Simulation summary

N12 run on ordered Sc0.2Al0.8N (Imm2) finished: formation energy = -1.23 eV per atom
HSE06 run on MgSe2 (R-3m) finished: calculated smallest direct gap = 0.885 eV
HSE06 run on Ti2FePd9 (P4/mmm), +4.5% shear strain between [001] and [100] finished: density of states within about 0.4 eV of the Fermi level = 0.301 states/eV per atom, spin polarisation near the Fermi level = -5.89 %, largest spin moment on one atom = 3.751 μB, energy relative to the unstrained cell = 6.101 meV/atom, shear stress = 4.691 GPa
AM05 run on WAu3 (Pmmn), +1.5% uniaxial strain along [010] finished: density of states within about 0.2 eV of the Fermi level = 1.075 states/eV per atom, energy relative to the unstrained cell = 1.495 meV/atom, uniaxial stress, positive in tension = 1.941 GPa
PBEsol run on RhCuAl2 (P4/mmm) finished: formation energy = -0.66 eV per atom
LDA run on CrAuSe4 (P2/m), spins up-up-down finished: largest spin moment on one atom = 2.504 μB, energy relative to the parallel start = -41.03 meV per Cr atom
HSE06 run on CoRh6Pd (P4/mmm) (remark: doubtful: it includes the strain energy of another functional's geometry) finished: formation energy = 0.00 eV per atom
rVV10 run on Pb2H6Zn (P21/c) finished: calculated band gap = 1.23 eV
r2SCAN run on YSc2GaN4 (P1), P1 order with 54% unlike pairs finished: volume = 11.9 Å³ per atom
PBEsol run on Ta7Ge (I4/mmm) finished: density of states within about 0.2 eV of the Fermi level = 1.006 states/eV per atom
GAM run on Ta6AgAu (P4/mmm) finished: density of states within about 0.4 eV of the Fermi level = 0.907 states/eV per atom
r2SCAN+rVV10 run on TiVN2 (R-3m) finished: density of states within about 0.2 eV of the Fermi level = 0.533 states/eV per atom, mean Fermi velocity = 4.690 10⁵ m/s